First-principles data

Q: What does r²SCAN+rVV10 give for the etch step (*O)2(*SiF)SiF + F2(g) → (*O)2SiF2 + *SiF2 (F2 breaking the Si-Si dimer bond; O inserted in two of its back bonds) on silicon (100) surface in the 2×1 reconstruction with one fluorine atom at each end of every dimer (simulation box with 1.18 nm² in-plane area) (remark: its k-points omit Γ, so the gap may be too wide)?
A: The E_HOMO (slab, before reaction, vs. vacuum) is -6.78 eV, the slab LUMO energy vs. vacuum before the reaction step is -5.24 eV, the E_HOMO of the reacted slab (E_vac = 0, any gas product removed) is -6.79 eV and the bottom of the slab's unoccupied states relative to vacuum at the end of the step, with any evolved gas removed is -5.22 eV.

Task: estimate the r²SCAN+rVV10 result for the etch step (*O)SiF3 + MeOH(g) → *OH + SiF3(OCH3)(g) (MeOH breaking the last Si-O back bond; once the site has reacted with 1 HF) on low-quartz SiO2 (0001) surface covered with geminal silanols at 9.7 OH groups per nm² (simulation box with 1.44 nm² in-plane area).
Answer: E_HOMO (slab, before reaction, vs. vacuum) -8.18 eV, slab LUMO energy vs. vacuum before the reaction step -1.93 eV and μ⊥(TS) − μ⊥(initial surface) per cell, positive toward the vacuum 0.02 e Å

Q: What does r²SCAN+rVV10 give for an inhibitor layer of 2,2,6,6-tetramethyl-3,5-heptanedione (enol) (bound by Hthd + NH2* → C11H19O2* + NH3) on a-Si3N4 slab terminated by NH2 (4.3 nm⁻²) and NH (4.3 nm⁻²) (in-plane cell area 1.16 nm², areal density of 0.9 molecules/nm²) (remark: one patch of a glass that a learned potential made; the slab has a lower form; this layer may not form)?
A: The slab E_HOMO (vacuum level = 0) is -4.49 eV and the E_LUMO of the slab relative to E_vac is -1.83 eV.